DFT results

We ran r²SCAN+rVV10 on CuSbTe$_3$ in P2$_1$/m and found that its N(E$_F$) including spin-orbit coupling is 0.35 per eV per atom.
When AgZnGaF$_6$ in P-31c is calculated with r2SCAN, the mean atoms-in-molecules (AIM) charge on Ag is 0.84 e, the mean atoms-in-molecules (AIM) charge on Zn is 1.52 e, the mean atoms-in-molecules (AIM) charge on Ga is 2.19 e and the mean atoms-in-molecules (AIM) charge on F is -0.76 e.
We ran r²SCAN+rVV10 shifted to the HSE06 gap on K$_2$NpGeTe$_4$ in P2/m and found that its index of refraction at 589 nm for light polarized perpendicular to the ab-plane is 2.88, its refractive index at 589 nm for light polarized along a is 3.51 and its index of refraction along b at a wavelength of 589 nm is 3.69.
When Y(SeO$_4$)F in C2/m is calculated with r2SCAN, the effective mass of electrons is 1.10 mₑ.
When ZrPdSb in Pnma is calculated with r2SCAN, the zirconium 4d occupation number per atom is 3.2, the centroid of the occupied Zr 4d PDOS (E$_F$ = 0) is -2.34 eV, the palladium 4d occupation number per atom is 9.3, the centroid of the occupied Pd 4d PDOS (E$_F$ = 0) is -3.91 eV, the antimony 5s occupation number per atom is 1.5 and the centroid of the occupied Sb 5s PDOS (E$_F$ = 0) is -10.89 eV.
When BaSeS$_2$ in P-42$_1$m is calculated with HSE06, the calculated bandgap is 2.25 eV.
We ran HSE06 on NiAs-type CrTe in P63/mmc and found that its calculated energy gap for one spin direction is 1.62 eV.
When GdNiBC in P4/nmm is calculated with r2SCAN, the unscreened Drude plasma energy is 3.24 eV, the lowest principal unscreened plasma frequency is 2.89 eV, the lowest bulk plasmon energy is 15.72 eV, the solar absorptance α$_s$ (opaque) is 51 %, the light transmittance τ$_v$ of a 10 nm layer is 27 % and the width of the hyperbolic region is 0.00 eV.